Formula, Symmetry, Method, Remark, Maximum zone-center phonon frequency (no LO-TO splitting) [cm⁻¹]
Sn3HfO8, C2/m, r²SCAN, without LO-TO splitting, 770